Simulation summary

With HSE06 hybrid DFT, we obtain for trigonal ZnHgCd<sub>2</sub>Se<sub>4</sub> (#156) a calculated bandgap of 1.04 eV.

Calculations on tetragonal NiFe<sub>5</sub> (#123) (+3% strain along [001], no Poisson relaxation) with HSE06 hybrid DFT (remark: not the ground state) yield a calculated bandgap of 0.00 eV.

With optB86b-vdW, we obtain for tetragonal InAg<sub>2</sub>Ni (#139) (constrained to the AuAg<sub>2</sub>In lattice) a calculated bandgap of 0.00 eV.

With SCAN, we obtain for tetragonal Ni<sub>4</sub>BP (#123) a calculated bandgap of 0.00 eV.

Calculations on ZrSe2 (R-3m) with DSH yield a calculated bandgap of 0.98 eV. Measurements on ZrSe2 (phase not stated) find a band gap of 1.2 eV (single crystal, 298 K, indirect, E perpendicular to c, optical transmission).

With DD-PBE0, we obtain for monoclinic Ca<sub>4</sub>SeS<sub>5</sub> (#8) (constrained to the Ba<sub>4</sub>SeS<sub>5</sub> lattice) (remark: doubtful: a control may not isolate what it is meant to, or may not be quite as described) a calculated bandgap of 2.98 eV.

Calculations on cubic CuY (#221) with HSE06 hybrid DFT yield a calculated bandgap of 0.00 eV. Experiment gives it a band gap of 0 eV (B2 (CsCl type), a metal, no gap).

Calculations on Na2ThP2 (P-3m1) (+4.5% uniaxial strain along [0001]) with HSE06 hybrid DFT yield a calculated bandgap of 1.90 eV.

With DFT (PBEsol), we obtain for orthorhombic MgLa (#74) a calculated bandgap of 0.00 eV. In the lab, MgLa (Pm-3m) shows a band gap of 0 eV (a metal, no gap).

With GW (G₀W₀@LDA), we obtain for tetragonal AlPO<sub>4</sub> (#82) a calculated bandgap of 9.03 eV. Experiment gives AlPO4 (phase not stated) an optical gap of 8.1 eV.

Calculations on tetragonal BaKSb (#129) with rVV10 yield a calculated bandgap of 0.65 eV.

Calculations on trigonal Mg<sub>2</sub>SeTe (#156) with HSE06 hybrid DFT yield a calculated bandgap of 2.63 eV.

Calculations on TiMoReS6 (Cm) (at 4.5 GPa) with PBEsol+DMFT yield a calculated bandgap of 0.00 eV.

With DFT (PBEsol), we obtain for rhombohedral GaB<sub>3</sub>As<sub>4</sub> (#160) (at 10 gigapascals) a calculated bandgap of 0.00 eV.

Calculations on hexagonal BaCsCO<sub>3</sub>F (#187) with PBE0 yield a calculated bandgap of 6.66 eV.

With r2SCAN meta-GGA, we obtain for orthorhombic CdPb<sub>3</sub>Te<sub>4</sub> (#65) (remark: doubtful: so small a gap may close between the k-points) a calculated bandgap of 0.03 eV.

With vdW-DF, we obtain for Ga5Al3As8 (R3m) a calculated bandgap of 0.95 eV.

Calculations on rhombohedral Sr<sub>2</sub>SSe (#160) with rSCAN yield a calculated bandgap of 2.79 eV.

With rev-vdW-DF2, we obtain for tetragonal CdCaSe<sub>2</sub> (#123) (constrained to the CaMgSe<sub>2</sub> lattice) a calculated bandgap of 0.00 eV.

With HISS+SOC, we obtain for monoclinic Ta<sub>2</sub>SnO<sub>6</sub> (#15) a calculated bandgap of 3.39 eV.

With HSE06 hybrid DFT, we obtain for tetragonal Cu<sub>4</sub>Si (#87) a calculated bandgap of 0.00 eV.

Calculations on hexagonal CoB<sub>2</sub> (#194) (constrained to the RuB<sub>2</sub> lattice) with HSE06 hybrid DFT yield a calculated bandgap of 0.00 eV.

Calculations on rhombohedral Ga<sub>5</sub>PAs<sub>3</sub>Sb (#160) (uniaxial strain ∥ [11-20]: +0.75%) with HISS yield a calculated bandgap of 0.89 eV.

Calculations on rhombohedral YIn<sub>3</sub>Sc<sub>3</sub>N<sub>7</sub> (#160) with r2SCAN0 yield a calculated bandgap of 3.43 eV.